According to hybrid DFT (HSE06), ScZrRhCu [F$\bar{4}$3m] (under 12 GPa pressure) (remark: without LO-TO splitting) has a maximum zone-center phonon frequency (no LO-TO splitting) of 260 cm-1.

According to optB86b-vdW, RhNiMg2 [P4/mmm] has a calculated bandgap of 0.00 eV.

According to MACE-MPA-0 (machine-learned potential), Ba$_{2}$P [I4$_{1}$/amd] has an E$_{f}$ of -0.80 eV per atom.

At the hybrid DFT (HSE06) level, AlInGaBAs$_{4}$ [Pm] shows a calculated E$_{g}$^dir of 1.018 eV.